Relaxed structures from a DFT study of Pd at the coincidence interface of Mo(110) with β-Si3N4(0001)

They can include metastable forms and reference structures, such as a clean host or a free molecule. Learned potentials proposed many of the starting structures, and made any amorphous part.

A slab (Mo90N64PdSi48), relaxed in r2SCAN with the first 43 atoms held:
203
Lattice="0 7.7175 0 -13.6428 0 0 0 0 36.51" pbc="T T F"
N -2.222 1.028 15.489
N -11.529 1.501 15.456
N -6.637 1.457 15.515
Si -1.19 2.458 15.539
N -9.056 4.964 15.523
N -4.761 5.199 15.489
N -13.46 5.405 15.544
Si -8.401 1.648 15.637
Si -4.013 3.615 15.604
N -2.261 3.849 15.639
Si -1.586 5.47 15.646
Si -10.848 7.625 15.613
Si -7.99 6.339 15.655
N -9.079 0.025 15.752
Si -12.052 2.371 16.849
Si -2.784 0.249 16.934
Si -5.623 1.343 16.92
N -0.108 2.521 16.851
Si -5.175 6.053 16.932
N -4.514 7.683 16.855
N -8.998 2.539 17.006
N -4.45 2.666 16.996
N -11.335 4.028 17.02
Si -9.538 4.213 17.011
Si -12.49 5.491 16.966
N -6.906 6.341 17.044
N -11.491 6.929 17.059
N -2.11 6.243 17.164
Mo -10.009 7.399 18.808
Mo -0.08 2.378 18.908
Mo -10.734 2.497 18.911
Mo -8.019 2.453 18.875
Mo -2.741 2.455 18.899
Mo -0.84 5.131 18.929
Mo -3.559 5.167 18.913
Mo -12.633 7.645 18.93
Mo -7.268 7.608 18.887
Mo -5.392 2.706 18.978
Mo -6.336 5.132 18.998
Mo -1.684 7.586 19.049
Mo -4.545 7.692 19.109
Mo -11.815 4.852 19.179
Mo -9.018 5.067 19.243
N -2.438 3.886 6.524
Pd -7.183 3.998 6.484
N -8.989 0.07 6.702
N -1.893 0.226 6.8
N -11.51 1.42 6.906
N -6.598 1.727 6.906
N -5.082 5.094 6.91
Si -8.238 1.712 7.002
N -9.129 4.939 6.957
Si -8.1 6.241 7.01
Si -3.985 3.889 7.099
N -0.095 5.222 7.132
Si -10.67 0.072 7.151
Si -1.366 6.429 7.167
Si -1.006 3.735 7.273
N -4.613 0.013 8.189
Si -12.09 2.271 8.228
Si -2.861 0.132 8.264
Si -5.607 1.473 8.254
N -0.225 2.614 8.294
N -11.417 3.901 8.257
Si -9.653 4.073 8.314
Si -5.347 6.105 8.254
N -11.337 6.692 8.333
N -8.977 2.444 8.404
N -4.413 2.778 8.356
Si -12.429 5.299 8.367
N -7.081 6.432 8.405
N -2.256 6.22 8.596
N -2.281 1.001 9.717
Si -1.239 2.393 9.74
N -2.25 3.829 9.749
N -9.138 0.031 9.779
N -11.691 1.425 9.75
N -6.599 1.497 9.764
Si -8.37 1.635 9.818
Si -4.041 3.676 9.803
N -9.129 4.9 9.801
N -4.848 5.25 9.763
N -13.413 5.377 9.837
Si -8.085 6.325 9.824
Si -10.895 7.574 9.828
Si -1.557 5.438 9.909
N -4.57 0.003 11.181
Si -2.809 0.183 11.187
Si -5.612 1.429 11.197
Si -12.13 2.285 11.188
N -0.252 2.415 11.189
N -4.53 2.827 11.236
N -11.397 3.889 11.227
Si -9.629 4.072 11.24
Si -5.307 6.113 11.199
N -8.869 2.479 11.261
Si -12.428 5.315 11.268
N -7.075 6.308 11.255
N -2.059 6.305 11.315
N -11.374 6.727 11.268
N -2.285 1.023 12.632
N -11.609 1.449 12.631
Si -1.236 2.44 12.64
N -4.818 5.254 12.646
N -9.089 0.032 12.731
N -6.6 1.466 12.652
Si -8.363 1.64 12.706
Si -4.037 3.67 12.683
N -2.275 3.862 12.684
N -9.107 4.914 12.68
N -13.427 5.344 12.706
Si -1.558 5.469 12.745
Si -8.047 6.324 12.715
Si -10.846 7.578 12.705
Si -12.103 2.323 14.048
N -4.564 0 14.105
Si -2.804 0.191 14.077
Si -5.609 1.425 14.087
N -0.225 2.449 14.061
N -8.862 2.483 14.149
N -4.523 2.81 14.119
N -11.381 3.932 14.145
Si -9.604 4.088 14.128
Si -12.423 5.352 14.131
Si -5.286 6.103 14.091
N -7.044 6.315 14.152
N -2.077 6.305 14.177
N -11.359 6.759 14.162
Mo -11.741 1.158 21.085
Mo -9.004 1.202 21.11
Mo -1.758 3.776 21.105
Mo -13.568 6.318 21.148
Mo -6.294 1.241 21.184
Mo -3.562 1.245 21.162
Mo -0.847 1.193 21.208
Mo -12.668 3.71 21.193
Mo -7.189 3.77 21.232
Mo -4.474 3.814 21.184
Mo -10.841 6.347 21.191
Mo -2.661 6.339 21.179
Mo -8.093 6.414 21.231
Mo -5.404 6.361 21.187
Mo -9.902 3.726 21.252
Mo -13.573 2.465 23.394
Mo -10.839 2.469 23.404
Mo -8.106 2.48 23.422
Mo -5.372 2.493 23.407
Mo -2.655 2.499 23.402
Mo -11.758 5.055 23.41
Mo -9.029 5.064 23.431
Mo -6.299 5.059 23.419
Mo -3.564 5.067 23.401
Mo -0.835 5.051 23.394
Mo -12.654 7.619 23.406
Mo -9.943 7.637 23.399
Mo -7.205 7.643 23.4
Mo -4.472 7.64 23.413
Mo -1.747 7.632 23.392
Mo -11.753 1.196 25.629
Mo -9.022 1.201 25.642
Mo -6.293 1.206 25.641
Mo -3.561 1.204 25.629
Mo -0.835 1.201 25.624
Mo -12.66 3.77 25.632
Mo -9.934 3.771 25.634
Mo -7.201 3.775 25.643
Mo -4.472 3.778 25.641
Mo -1.744 3.772 25.627
Mo -13.573 6.344 25.63
Mo -10.842 6.347 25.643
Mo -2.652 6.346 25.633
Mo -8.115 6.351 25.645
Mo -5.382 6.355 25.639
Mo -13.571 2.486 27.871
Mo -10.843 2.49 27.879
Mo -8.116 2.488 27.879
Mo -5.381 2.487 27.879
Mo -2.653 2.486 27.873
Mo -11.753 5.059 27.874
Mo -9.022 5.063 27.883
Mo -6.293 5.06 27.88
Mo -3.564 5.059 27.875
Mo -0.836 5.059 27.875
Mo -12.663 7.633 27.875
Mo -9.936 7.633 27.878
Mo -7.203 7.635 27.881
Mo -4.475 7.631 27.877
Mo -1.747 7.632 27.874
Mo -11.756 1.202 30.003
Mo -9.025 1.204 30.006
Mo -6.293 1.2 30.003
Mo -3.561 1.203 30.005
Mo -0.836 1.203 30.003
Mo -12.66 3.775 30.005
Mo -9.936 3.773 30.005
Mo -7.201 3.775 30.004
Mo -4.469 3.775 30.003
Mo -1.742 3.775 29.999
Mo -13.572 6.346 30.002
Mo -10.843 6.349 30.007
Mo -8.116 6.345 30.005
Mo -5.383 6.347 30.004
Mo -2.654 6.349 30.001
